First-principles data

C9H6S2 [P-1, No. 2]
functional: r2SCAN + spin-orbit coupling
valence spin splitting: 0.00 meV
valence spin splitting coefficient α: 0.00 eV Å
conduction spin splitting: 0.00 meV
conduction spin splitting coefficient α: 0.00 eV Å

Zn5Rb2P4 [Cmcm, No. 63]
functional: r2SCAN + spin-orbit coupling
valence spin splitting: 0.00 meV
valence spin splitting coefficient α: 0.00 eV Å
conduction spin splitting: 0.00 meV
conduction spin splitting coefficient α: 0.00 eV Å

Tl2K2Se2S [C2/m, No. 12]
functional: r2SCAN + spin-orbit coupling
valence spin splitting: 0.00 meV
valence spin splitting coefficient α: 0.00 eV Å
conduction spin splitting: 0.00 meV
conduction spin splitting coefficient α: 0.00 eV Å

InZnON [Pca21, No. 29]
functional: r2SCAN + spin-orbit coupling
valence spin splitting: 0.00 meV
valence spin splitting coefficient α: 0.09 eV Å
conduction spin splitting: 0.00 meV

AlSCl [C2/m, No. 12]
functional: r2SCAN + spin-orbit coupling
valence spin splitting: 0.00 meV
valence spin splitting coefficient α: 0.00 eV Å
conduction spin splitting: 0.00 meV
conduction spin splitting coefficient α: 0.00 eV Å

SrB2Se4 [Cc, No. 9]
functional: r2SCAN + spin-orbit coupling
valence spin splitting: 8 meV
valence spin splitting coefficient α: 0.15 eV Å
conduction spin splitting: 10 meV

C12H9ClN4OS [P-1, No. 2]
functional: r2SCAN + spin-orbit coupling
valence spin splitting: 0.00 meV
valence spin splitting coefficient α: 0.00 eV Å
conduction spin splitting: 0.00 meV
conduction spin splitting coefficient α: 0.00 eV Å

AuBiOTe [P4/nmm, No. 129]
functional: r2SCAN + spin-orbit coupling
valence spin splitting: 0.00 meV
valence spin splitting coefficient α: 0.00 eV Å
conduction spin splitting: 0.00 meV
conduction spin splitting coefficient α: 0.00 eV Å

C16H10CdCl2N10S2 [P-1, No. 2]
functional: r2SCAN + spin-orbit coupling
valence spin splitting: 0.00 meV
valence spin splitting coefficient α: 0.00 eV Å
conduction spin splitting: 0.00 meV
conduction spin splitting coefficient α: 0.00 eV Å

ammonium sulfate [Pna21, No. 33]
functional: r2SCAN + spin-orbit coupling
valence spin splitting: 0.00 meV
conduction spin splitting: 0.00 meV

Sr5B4TeO14 [P4/mnc, No. 128]
functional: r2SCAN + spin-orbit coupling
valence spin splitting: 0.00 meV
valence spin splitting coefficient α: 0.00 eV Å
conduction spin splitting: 0.00 meV
conduction spin splitting coefficient α: 0.00 eV Å

C16H8F4N2 [C2/c, No. 15]
functional: r2SCAN + spin-orbit coupling
valence spin splitting: 0.00 meV
valence spin splitting coefficient α: 0.00 eV Å
conduction spin splitting: 0.00 meV
conduction spin splitting coefficient α: 0.00 eV Å

Mg2GeO4 [Fd-3m]
functional: r2SCAN + spin-orbit coupling
valence spin splitting: 0.00 meV
valence spin splitting coefficient α: 0.00 eV Å
conduction spin splitting: 0.00 meV
conduction spin splitting coefficient α: 0.00 eV Å

Cd3AsI2Br [Pm, No. 6]
functional: r2SCAN + spin-orbit coupling
valence spin splitting: 0.00 meV
valence spin splitting coefficient α: 0.06 eV Å
conduction spin splitting: 6 meV
conduction spin splitting coefficient α: 0.32 eV Å

AlNa4SbO6 [C2, No. 5]
functional: r2SCAN + spin-orbit coupling
valence spin splitting: 1 meV
conduction spin splitting: 0.00 meV

C2H4N3O4PZn [Pca21, No. 29]
functional: r2SCAN + spin-orbit coupling
valence spin splitting: 0.00 meV
conduction spin splitting: 0.00 meV